First-principles data

DFT-r2SCAN run on PdSbSe (space group P213, #198) finished: heat of formation = -0.4 eV per atom
r²SCAN+rVV10 run on Tl2(C3H6)(B12H12) (space group P1, #1) finished: heat of formation = -0.2 eV per atom